Simulation summary

Formula & Space group & Theory & Result \\
\hline
YCoRuGa2 & I-4m2 & r2SCAN & zz component of the Y electric-field-gradient tensor in its principal axis system -8.56 ×10²¹ V/m²; yttrium electric field gradient (EFG) asymmetry parameter 0.00; zz component of the Co electric-field-gradient tensor in its principal axis system 2.18 ×10²¹ V/m²; cobalt electric field gradient (EFG) asymmetry parameter 0.00; abs(C_Q) for Co 22.2 MHz; highest nuclear quadrupole resonance frequency of cobalt 4.75 MHz \\
trigonal SrCaMgF6 & P-31c, No. 163 & r2SCAN & zz component of the Sr electric-field-gradient tensor in its principal axis system 0.08 ×10²¹ V/m²; strontium electric field gradient (EFG) asymmetry parameter 0.00; abs(C_Q) for Sr 0.588 MHz; highest nuclear quadrupole resonance frequency of strontium 0.098 MHz; zz component of the Ca electric-field-gradient tensor in its principal axis system 2.83 ×10²¹ V/m²; calcium electric field gradient (EFG) asymmetry parameter 0.00 \\
Ni5Rh2Pt2 & C2/m & r2SCAN & zz component of the Rh electric-field-gradient tensor in its principal axis system -1.51 ×10²¹ V/m²; rhodium electric field gradient (EFG) asymmetry parameter 0.44 \\
Cs2Na12S7 & P-3 & r2SCAN & zz component of the Cs electric-field-gradient tensor in its principal axis system -3.58 ×10²¹ V/m²; cesium electric field gradient (EFG) asymmetry parameter 0.00; abs(C_Q) for Cs 0.297 MHz; highest nuclear quadrupole resonance frequency of cesium 0.064 MHz \\
CoRhTe4 & P2/m & r2SCAN+rVV10 & zz component of the Co electric-field-gradient tensor in its principal axis system 1.95 ×10²¹ V/m²; cobalt electric field gradient (EFG) asymmetry parameter 0.35; abs(C_Q) for Co 19.8 MHz; highest nuclear quadrupole resonance frequency of cobalt 4.19 MHz; zz component of the Rh electric-field-gradient tensor in its principal axis system 1.47 ×10²¹ V/m²; rhodium electric field gradient (EFG) asymmetry parameter 0.36 \\
tetragonal Y4Co3Ga16 & P4/mmm, No. 123 & r2SCAN & zz component of the Y electric-field-gradient tensor in its principal axis system 2.06 ×10²¹ V/m²; yttrium electric field gradient (EFG) asymmetry parameter 0.99 \\
tetragonal MgIn2S4 & P4_122, No. 91 & r2SCAN & zz component of the Mg electric-field-gradient tensor in its principal axis system -0.061 ×10²¹ V/m²; magnesium electric field gradient (EFG) asymmetry parameter 0.11; abs(C_Q) for Mg 0.295 MHz; highest nuclear quadrupole resonance frequency of magnesium 0.088 MHz \\
tetragonal Sc3Ag2 & I4/mmm, No. 139 & r2SCAN & zz component of the Ag electric-field-gradient tensor in its principal axis system -2.46 ×10²¹ V/m²; silver electric field gradient (EFG) asymmetry parameter 0.00 \\
orthorhombic Li3RhH4 & Cmcm, No. 63 & r2SCAN & zz component of the Rh electric-field-gradient tensor in its principal axis system 16.7 ×10²¹ V/m²; rhodium electric field gradient (EFG) asymmetry parameter 0.05 \\
monoclinic Na2InAsTe4 & P2/m, No. 10 & r2SCAN+rVV10 & zz component of the In electric-field-gradient tensor in its principal axis system 0.81 ×10²¹ V/m²; indium electric field gradient (EFG) asymmetry parameter 0.41; abs(C_Q) for In 15.1 MHz; highest nuclear quadrupole resonance frequency of indium 2.48 MHz; zz component of the As electric-field-gradient tensor in its principal axis system -1.47 ×10²¹ V/m²; arsenic electric field gradient (EFG) asymmetry parameter 0.43 \\
Ba3Bi2CdO9 & P-3m1 & r2SCAN & zz component of the Bi electric-field-gradient tensor in its principal axis system 10.0 ×10²¹ V/m²; bismuth electric field gradient (EFG) asymmetry parameter 0.00; abs(C_Q) for Bi 103 MHz; highest nuclear quadrupole resonance frequency of bismuth 17.1 MHz; zz component of the Cd electric-field-gradient tensor in its principal axis system -1.76 ×10²¹ V/m²; cadmium electric field gradient (EFG) asymmetry parameter 0.00 \\
cubic LaPdCu4 & F-43m, No. 216 & r2SCAN & zz component of the La electric-field-gradient tensor in its principal axis system 0.00 ×10²¹ V/m²; zz component of the Pd electric-field-gradient tensor in its principal axis system 0.00 ×10²¹ V/m²; zz component of the Cu electric-field-gradient tensor in its principal axis system -3.62 ×10²¹ V/m²; copper electric field gradient (EFG) asymmetry parameter 0.00; abs(C_Q) for Cu 19.3 MHz; highest nuclear quadrupole resonance frequency of copper 9.63 MHz \\
tetragonal CuMgZnF6 & P4_2nm, No. 102 & r2SCAN+U & zz component of the Cu electric-field-gradient tensor in its principal axis system 31.2 ×10²¹ V/m²; copper electric field gradient (EFG) asymmetry parameter 0.20; abs(C_Q) for Cu 166 MHz; highest nuclear quadrupole resonance frequency of copper 83.5 MHz; zz component of the Mg electric-field-gradient tensor in its principal axis system -1.21 ×10²¹ V/m²; magnesium electric field gradient (EFG) asymmetry parameter 0.74 \\
monoclinic C2H7ClN4S & P2_1/c, No. 14 & r2SCAN+rVV10 & zz component of the S electric-field-gradient tensor in its principal axis system 20.7 ×10²¹ V/m²; sulfur electric field gradient (EFG) asymmetry parameter 0.79; abs(C_Q) for S 34.8 MHz; highest nuclear quadrupole resonance frequency of sulfur 19.1 MHz; zz component of the Cl electric-field-gradient tensor in its principal axis system -1.90 ×10²¹ V/m²; chlorine electric field gradient (EFG) asymmetry parameter 0.79 \\
monoclinic Rb3LiPu2S6 & C2/m, No. 12 & r2SCAN+rVV10 & zz component of the Li electric-field-gradient tensor in its principal axis system 0.045 ×10²¹ V/m²; lithium electric field gradient (EFG) asymmetry parameter 0.70; abs(C_Q) for Li 0.044 MHz; highest nuclear quadrupole resonance frequency of lithium 0.024 MHz \\
trigonal CuTe & P-3m1, No. 164 & r2SCAN+rVV10 & zz component of the Cu electric-field-gradient tensor in its principal axis system 0.63 ×10²¹ V/m²; copper electric field gradient (EFG) asymmetry parameter 0.00; abs(C_Q) for Cu 3.37 MHz; highest nuclear quadrupole resonance frequency of copper 1.68 MHz; zz component of the Te electric-field-gradient tensor in its principal axis system -19.5 ×10²¹ V/m²; tellurium electric field gradient (EFG) asymmetry parameter 0.00 \\